HSEsol predicts that the (11-20) surface of CoNi4Pd [P3m1] (3.8 Å film) (remark: doubtful: the run may have ended in a false, metastable or unconverged electronic or spin state) has a magnetic moment of 1.03 μ_B/atom.
PBEsol gives the (10-11) surface of Fe3AlGe [R-3m] (4.2 Å film) a magnetic moment of 1.11 μ_B/atom.